First-principles data

At the PBEsol ΔSCF on r2SCAN+rVV10 geometries level, a surface Ru atom (bonded to 2 H and 9 Ru, and to Cl of the adsorbate; level with the adsorbate-free surface's top heavy atom) beside reacted ClF3 (split into ClF2 (on Ru) and F (on Ru)) on Ru(0001)-(1×1)-H with H in all fcc hollows (areal coverage of 0.99 per square nanometer) (remark: its lab check passed, but had no case like this; other products may be lower) shows a binding energy of the Ru 3d5/2 photoemission line (zero at the Fermi level, calibrated using one measured line) of 279.83 eV and a binding energy offset of the ruthenium 3d5/2 photoemission peak from the substrate's own peak of -0.16 eV.